## triclinic TaSe₄Cl₆ in No. 2
r2SCAN+rVV10 results
volume: 28 Å³/atom

## MgSb₂O₆(100)/PbSe(100) interface
r2SCAN+rVV10 with HSE06 band edges results
remark: this method missed its lab check
conduction offset (film less substrate): -0.27 eV